{"compound": "ScSnSe2I", "space_group": "I-4m2", "method": "RPBE+SOC", "formation energy from the elements [eV per atom]": -0.85}